bare ZrN(100), ordered monolayer of the thiol C12H26S (R-SH → RS* + ½ H2, R = dodecyl), 3.18 molecules per nm², 1 per cell by rev-vdW-DF2 (remark: this kind of calculation missed its lab check) => monolayer thickness (from the uncoated surface's top atom to the molecules', not counting H) 10.6 Å
gallium(III) nitride, pair made of Li at the Ga position and O at the N position (LiGa–ON), net spin 1 μB at charge 0 and 0 μB at charge -1 by r2SCAN + one-dimensional multiphonon theory with HSE06 coupling (remark: from an extrapolated curve; near or past the s-wave limit, so it only shows fast capture; such values missed their lab check badly, and real capture can be far faster) => direct multiphonon capture cross-section at 300 K (hole capture at charge -1) 2.6e-14 cm²
amorphous SiOCN with 11% H (modelled as Si40O40N18C10H14), reaction Si-C + HBr → Si-Br + H-C of one molecule with one Si-C bond, at one 1.88 Å bond picked as typical, with the attacked Si bonded to 2 O, 1 N and 1 C, and the leaving C to 2 H and 2 Si at angles of 106°, 106° and 129° to the bond by PBE0-D3(BJ) on r2SCAN+rVV10 geometries (remark: not checked against measurements; the glass is a bond-switching model) => energy of the molecule beside the bond before it reacts (relative to the free gas and the empty glass) -0.61 eV
Ru in place of Ni at the NiAl(110)/AlN(000-1) (wurtzite, N-terminated) coincidence interface, substituting on the most open Ni site, one solute atom per 0.93 nm², matched at 8:11 surface cells, rotated by 12.4°, AlN strained by 3.7% and -2.7% by r²SCAN (remark: not checked against measurements; an idealized interface, with no sites tried inside the AlN) => segregation energy from a substitutional site in bulk NiAl (negative if bound) 0.78 eV